First-principles data

Crystal & Space group & System & Theory & Remark & Result \\
\hline
amorphous In-Ga-Zn-O (In:Ga:Zn = 1:3:6) & - & O atom (neighbours Ga at 1.94 Å (which has 4 O), Zn at 1.96 Å (4 O), Zn at 1.97 Å (4 O), Zn at 2.01 Å (3 O); 2.57 Å from the defect) at an O vacancy (charge +2; the missing O was bonded to 4 Zn; nearest metals Zn at 2.4 Å, Zn at 2.8 Å, Zn at 3.0 Å, Zn at 3.1 Å and Ga at 3.6 Å), 1 eV broadening, energy scale calibrated to ZnO's measured peak & r2SCAN with half a core hole & such values missed their lab check; a learned potential made the glass; includes a lasting rearrangement of the glass & X-ray absorption onset E$_{onset}$ at the O K edge (0.25 Mb criterion) 532.40 eV; center of gravity of the O K-edge absorption from 528 to 548 eV 539.03 eV; position of the 1st of 3 absorption peaks at the O K edge 534.1 eV; E$_{peak}$ (O K-edge XAS, 2nd of 3 peaks) 537.6 eV; hν at O K-edge XAS peak 3 of 3 544.0 eV \\
Ge-doped BP (F-43m, 6.25% of B sites substituted, 2.7×10²¹ cm⁻³) & - & periodic array of neutral dopants, at the undoped r2SCAN lattice, no spin-orbit coupling & LAK on r2SCAN geometries & not checked against measurements & M$_{rms}$·V$_{cell}$ for dopant scattering of electrons (q = 1.39 Å⁻¹, states 0.10 eV from E$_c$) 83 eV Å³ \\
amorphous In-Ga-Zn oxide (In:Ga:Zn = 2:1:2) & - & Ga atom (bonded to 4 O at 1.84 to 1.89 Å), defect-free, quenched sample 5 & HSE06 on r2SCAN geometries & such values missed their lab check; a learned potential made the glass & C_Q(⁷¹Ga) 27.9 MHz \\
tantalum silicide (TaSi$_2$) & #180 & Cr-for-Ta substitution & r²SCAN & - & Bader charge on Cr 0.62 e; Cr site moment, m(Cr) 1.53 μ_B; relaxation volume ΔV$_{rel}$ -5.8 Å^3; shortest Cr-Si interatomic distance 2.54 angstrom; shortest Cr-Ta interatomic distance 3.24 angstrom \\
Si4O5N2 on Si(001) & - & O atom (bonded to 2 Si at 1.61 to 1.64 Å with an angle of 147°; 2.4 Å from the defect's centre; 0.6 Å into the amorphous Si4O5N2 from the interface) at a regular Si-Si bond with added F (charge 0; spin moment 1 μB; 0.9 Å into the Si from the interface) in a stack & PBEsol ΔSCF on HSE06 geometries & atoms' shifts narrowly missed their lab check; one small model of the interface; a bond of the stack has broken & O 1s initial-state shift with respect to the average binding energy in the interior of the amorphous Si$_4$O$_5$N$_2$ without the defect -0.08 eV; final-state contribution to the O 1s core-level shift relative to the mean line inside defect-free amorphous Si$_4$O$_5$N$_2$ -0.72 eV \\
polar orthorhombic (Pca21) Hf0.5Zr0.5O2 with La on 12.5% of the cation sites and compensating vacancies on 3.12% of the O sites & - & clamped to the polar phase's (001) plane at +2% biaxial strain, in its own lowest orientation, one quasi-random Hf14Zr14La4O62 cell & r²SCAN & not checked against measurements; the best-oriented polar phase is strongly distorted & short lattice constant of the pseudocubic cell 5.075 angstrom; intermediate pseudocubic lattice parameter 5.228 angstrom; longest pseudocubic lattice parameter 5.414 angstrom \\
In-Zn-O in the amorphous phase (In:Zn at. ratio 2:1) & - & O atom (bonded to 2 In and 1 Zn; to 3 In and 1 Zn without the defect; 3.01 Å from the defect) at an O vacancy (charge 0; the missing O was bonded to 3 In; nearest metals In at 1.3 Å, In at 1.7 Å, In at 3.4 Å, Zn at 3.5 Å and In at 3.5 Å) & HSE06 on r2SCAN geometries & such values missed their lab check; a learned potential made the glass; the structure isn't a minimum in HSE06; it may ionize in a larger cell; includes a lasting rearrangement of the glass & ¹⁷O quadrupolar coupling constant C_Q 2.70 MHz \\
subsurface N interstitial in Ti(0001) & - & 1.9 N atoms/nm², most stable site 2.15 to 4.3 Å deep & rev-vdW-DF2 & this method missed its lab check on pure metals; magnetic, but relaxed without spin & E$_{abs}$(N) vs. NH$_3$(g) − 3/2 H$_2$(g) (exothermic if < 0) -3.29 eV; ΔE relative to on-surface N -1.03 eV \\
bare Pt(111) & - & O atom (bonded to H and C, and to Pt of the surface) of intact adsorbed MeOH, coverage 0.94 per nm² & r2SCAN+rVV10 & - & O–H bond length 0.97 angstrom; O–C bond length 1.44 angstrom; distance from adsorbate O to the bonded surface Pt atom 2.27 angstrom; height above the topmost non-hydrogen atom of the adsorbate-free surface 2.3 angstrom \\
gaseous MoOClBr & - & name: bromochlorooxomolybdenum & G0W0@ωB97X-D3(BJ)//ωB97X-D3(BJ) & not checked against measurements & negative of the energy of occupied level 13 relative to vacuum, counted from the highest, degenerate levels grouped 24.1 eV; negative of the energy of occupied level 14 relative to vacuum, counted from the highest, degenerate levels grouped 24.9 eV; negative of the energy of occupied level 15 relative to vacuum, counted from the highest, degenerate levels grouped 29.1 eV \\
C & #227 & interstitial nitrogen atom at a 30° Shockley partial dislocation, Burgers vector 1/6⟨112⟩, line along ⟨110⟩, glide plane (111), core structure: glide set, with its core atoms paired along the line, one defect per 10.1 Å of line & r²SCAN & this method missed its lab check in Si & defect–dislocation binding energy for q = 0, positive for attraction 4.34 eV; defect–dislocation binding energy for q = +1, positive for attraction 4.85 eV; defect–dislocation binding energy for q = -1, positive for attraction 5.24 eV \\
4H-SiC(0001):OH, with a 1:1 ratio of OH to top-layer Si atoms & - & ordered monolayer of the aminosilane C15H36N2Si (O-H* + R-SiMe2(NMe2) → O-SiMe2R* + HNMe2, R = 11-aminoundecyl), 2.04 molecules per nm², 1 per cell & rev-vdW-DF2 & on the hexagonally stacked one of this polytype's two terraces & number of gauche dihedrals in the tail chains 0 per cell; average number of bonds formed with the substrate 1 per molecule; adsorbate–surface Si–O bond length 1.68 angstrom \\
Os & #194 & interstitial F (F$_{i}$) diffusion, in the fastest direction, along [001], under 1 bar of F2, as if the solution stayed dilute and no compound formed & r2SCAN + harmonic transition-state theory & not checked against measurements; reaching this path from the most stable site may cost more & log10 permeability in atoms/(m·s) at 100 °C -64.0; log10 permeability in atoms/(m·s) at 400 °C -27.4; log10 permeability in atoms/(m·s) at 800 °C -10.3 \\
a single Au adatom at a B step (with a triangular microfacet) of Hf(0001) & - & - & transition-state theory on r2SCAN+rVV10 with PBEsol's prefactor & this method missed its lab check on barriers; the slab's magnetism may be an artefact & terrace hopping rate per path at 25 °C 1.4e+08 s⁻¹; terrace hopping rate per path at 100 °C 9e+08 s⁻¹; terrace hopping rate per path at 250 °C 7.3e+09 s⁻¹; terrace hopping rate per path at 400 °C 2.3e+10 s⁻¹ \\
As vacancy near the interface of pseudomorphic In$_{0.5}$Ga$_{0.5}$As on InP(001) & - & 9.6 Å into the In0.5Ga0.5As from interface 2, at a site bonded to 2 Ga + 2 In & HSE06 & one site in one model; a metastable level; this method missed its lab check & ε$_{vert}$(+3→+2) − E$_{VBM}$(In$_{0.5}$Ga$_{0.5}$As) 0.53 eV; Franck-Condon shift in the final state of the +3 → +2 charge transition 0.50 eV; mass-weighted distortion ΔQ (+3/+2) 10.0 amu^½ Å \\
rhombohedral BaTiO$_3$ & #160 & Sr-for-Ti substitution, in the growth that favours it most, with chemical potentials relative to the elements of -5.06 eV for Sr and -8.9 eV for Ti & r2SCAN with HSE06 band edges & not checked against measurements & energy of formation for net charge 0 with the electron chemical potential at the VBM 3.39 eV \\
copper (111) (clean starting surface, added hydrogen coverage 13.7 nm⁻²) & - & recoil ejection of CuH from the surface, kick along the outward normal to the group CuH as a whole with ligands that it shared with its neighbours, which has 9 Cu-Cu, 2 Cu-H and 2 H-Cu bonds to the surface and whose Cu lies 0.79 Å below the highest atom, 0.66 nm² cell at 0 K & r2SCAN molecular dynamics & this method missed its lab check on differences between elements' cohesive energies; it passes close to another atom & threshold recoil energy (at which the Cu leaves as Cu) 5.53 eV \\
gallium arsenide (GaAs) & #216 & N substituting for As at the Ga core of a 30° Shockley partial, Burgers vector 1/6⟨112⟩, line along ⟨110⟩, glide plane (111), core structure: glide set, with its core atoms paired along the line, one defect per 16.0 Å of line & HSE06 on r2SCAN geometries & not checked against measurements & equilibrium charge state q at the dislocation core for E$_F$ = E$_{VBM}$ + E$_g$/2 0.00 e; thermodynamically stable defect charge state in bulk, midgap Fermi level 0.00 e \\
sublimation Al2(C11H21N3Si2)2(Me)2(s) → Al2(C11H21N3Si2)2(Me)2(g) (C11H21N3Si2 has SMILES C[Si](C)(C)N=c1cccc([N-][Si](C)(C)C)[n-]1) & - & molecular crystal, space group P21/c, 4 formula units per primitive cell & PBE0-D4//rev-vdW-DF2 & the same calculation in rev-vdW-DF2 missed its lab check on differences between like compounds & static energy of sublimation ΔE$_{sub}$, phonons and molecular vibrations excluded 140.7 kJ mol⁻¹; heat of sublimation at 298 K (approximated as static energy − 2RT) 135.7 kJ mol⁻¹; van der Waals (D4) contribution to the static-lattice sublimation energy 173.2 kJ mol⁻¹ \\
hydroxylated monoclinic HfO$_2$($\bar{1}$11) surface (2.3 terminal OH/nm², 2.3 bridging OH/nm²) & - & surface O atom (bonded to 3 Hf, and to Zr of the adsorbate; 1.4 Å below the adsorbate-free surface's top heavy atom) beside the adsorbed product of the step O-H* + O-Zr(NMe2)3* → (O)2Zr(NMe2)2* + HNMe2 (earlier: Zr(NMe2)4 binds at O-H and loses NMe2 as HNMe2), coverage 0.76 per nm² & r2SCAN on r2SCAN+rVV10 geometries & the product may have lower forms & O Bader charge (ground state) -1.35 e; O Bader charge (core-hole state, incl. hole charge) -0.82 e \\
In$_2$O$_3$ with an amorphous structure & - & hydroxyl's O at interstitial H (charge +1) & r2SCAN with a full core hole & such values missed their lab check; a learned potential made the glass; some sites aren't minima in HSE06; some sites include a lasting rearrangement of the glass & 29-site average of the O K-edge NEXAFS centroid shift with respect to the same atom in the defect-free cell 1.05 eV; O K-edge XAS center-of-mass shift relative to the same atom with no defect (bottom of the range over 29 sites) 0.60 eV; ΔE$_{centroid}$ (O K-edge XAS, same atom with defect minus without, max over 29 sites) 1.81 eV; O K-edge XAS centroid shift std. dev. (1σ, 29 sites) 0.25 eV; centroid shift of the O K-edge X-ray absorption, same atom with versus without the defect, mean over 6 sites bonded to 2 In 1.13 eV; centroid shift of the O K-edge X-ray absorption, same atom with versus without the defect, mean over 22 sites bonded to 3 In 1.03 eV \\
Si(111):H with a single H on every topmost Si atom & - & surface Si atom (bonded to 2 Si, and to O and Cl of the adsorbate; 0.6 Å above the adsorbate-free surface's top heavy atom) beside reacted SOCl2 (split into ClOS (on Si) and Cl (on Si)), coverage 0.87 per nm² & r2SCAN+rVV10 & other products may be lower & Si-Si bond distance 2.37 angstrom; bond length between surface Si and adsorbate O 1.69 angstrom; bond length between surface Si and adsorbate Cl 2.10 angstrom \\
HCl-covered tetragonal SrTiO$_3$(001), SrO-terminated, at 14.9 HCl per nm², starting from the bare surface & - & 1.21 nm² cell & HSE06//r2SCAN+rVV10 & a lower structure may exist; a rebuilt layer, which a real surface needn't reach & change in the vacuum level from the unmodified surface, with potentials aligned deep in the slab 4.34 eV \\
Nb-Al compound NbAl$_3$ & #139 & D022 structure, under a constant hydrostatic pressure of 8 GPa, in tension along [001], other stresses relaxed, stress and strain counted from the hydrostatic state & r²SCAN & past the first instability in r2SCAN & true stress in tension at 20% strain 39.2 GPa; true stress in tension at 22.5% strain 40.5 GPa; true stress in tension at 25% strain 41.3 GPa; true stress in tension at 27.5% strain 41.5 GPa; true stress in tension at 30% strain 41.2 GPa; true stress in tension at 32.5% strain 40.6 GPa \\